Ti3Ta3Ru4Cu2 (P-3m1, trigonal), Sc_Ti (14-fold site), Sc doping level: 8.33% by DFT-PBEsol → density of states N(E) averaged over approximately EF ± 0.4 eV 0.594 states/eV per atom
AgAuAs2O6 (C2/c, monoclinic) by DFT-PBE → E_form -0.8 eV/atom
ordered Hf0.5Zr0.5O2 (I4_1/a, tetragonal), (110)-oriented surface, 7.2 Å thick film by WC (remark: doubtful: it includes the strain energy of another functional's geometry) → surface energy γ 1.1 J m⁻²
FeSbAs (Pmn2_1, orthorhombic), (100)-oriented surface, 7.5 Å thick film by DFT-PBEsol (remark: doubtful) → density of states N(E) averaged over approximately EF ± 0.2 eV 0.860 states/eV per atom
ordered Sn0.375Ge0.625 (P-43m, cubic) by DFT-PBEsol → density of states N(E) averaged over approximately EF ± 0.4 eV 0.079 states/eV per atom, mixing energy relative to Ge and Sn in the Fd-3m structure 36.58 meV atom⁻¹
CdHgSeTe (R3m), Sb substituting for Se, 1 in 7 by DFT-PBEsol (remark: doubtful) → total magnetic moment per cell 0.199 μ_B, maximum local spin moment 0.026 μ_B
ordered Cd0.5Hg0.5S0.5Se0.5 (P3m1, trigonal) by DFT-PBE (remark: without LO-TO splitting) → highest phonon wavenumber at q = 0 (without LO–TO splitting) 232 cm⁻¹
MoSiC2 (R3m, rhombohedral), (11-20)-oriented surface, 6.2 Å thick film by DFT-PBE → mean nearest-neighbor separation 1.883 Å, extent of the slab's atomic coordinates along the surface normal 4.846 Å, shortest nearest-neighbor distance 1.811 Å